r2SCAN predicts that a Mo(110)/monoclinic HfO2(010)/Mo(110) heterostructure with 5.6 added O atoms per nm² and Sc replacing one Hf atom (3.2 Å from the electrode's outer plane at interface 1, in the monoclinic HfO2, at a site bonded to 7 O, 9.4×10¹³ per cm²) (remark: one site in one model; another form of the defect shifts it differently; only its sign was checked against measurements) has a change in the barrier to electrons at the gate electrode (positive when the effective work function goes up) of 0.20 eV.